Computed values

| Formula | Case | Functional | CQ(²⁵Mg) [MHz] | N↑ − N↓ in the atom's Voronoi cell [electrons] |
|---|---|---|---|---|
| periclase (magnesium oxide) | lithium-vacancy pair (Li_Mg–v_Mg), charge -1, spin 1, about C2v symmetry, nucleus: Mg with 6 O at 2.03 to 2.15 Å, 2.1 Å from the atom with the most spin, mean of 2 alike | DD-PBE0 on HSE06 geometries | -2.64 | -0.005 |